| formula | symmetry | method | calculated VBM–CBM gap [eV] |
|---|---|---|---|
| WNi3Mg2 | P4/mmm | r2SCAN meta-GGA | 0.00 |